- R-3m HgIn(01-12) on Im-3m Fe(110): r2SCAN+rVV10 interfacial work of separation 2.37 J m-2, shortest interatomic distance across the interface 2.61 angstrom, contact potential difference -1.01 eV
- monoclinic MgWO4(110) covered by rhombohedral LaSb5O12(10-14): r2SCAN+rVV10 interfacial work of separation 1.04 J m-2, shortest interatomic distance across the interface 2.02 angstrom, interfacial dipole energy -1.02 eV
- trigonal SrZn2As2(10-11)/tetragonal CuGaS2(103) junction: r2SCAN+rVV10 with HSE06 band edges valence band step from CuGaS2 to SrZn2As2 1.05 eV, conduction band step from CuGaS2 to SrZn2As2 -0.0445 eV
- cubic Cu2O(110) covered by rhombohedral RbDyS2(10-14): r2SCAN+rVV10 interfacial work of separation 1.20 J m-2, shortest interatomic distance across the interface 2.10 angstrom, interfacial dipole energy -1.63 eV
- tetragonal TiAlN2(001) [rock salt (100)] covered by orthorhombic TiGe2(111): r2SCAN+rVV10 interfacial work of separation 1.70 J m-2, shortest interatomic distance across the interface 2.56 angstrom, contact potential difference 2.79 eV
- tetragonal OsAl2(001) covered by cubic Pt(100): r2SCAN+rVV10 shortest interatomic distance across the interface 2.39 angstrom, interfacial dipole energy 2.04 eV
- rhombohedral LiNbO3(11-20) covered by cubic Ni(100): r2SCAN+rVV10 (remark: this method failed a lab check: work of separation) interfacial work of separation 1.88 J m-2
- BiLa3O6 (R-3, no. 148): r2SCAN volumetric mass density 6.61 g cm⁻³, cohesion energy 6.17 eV per atom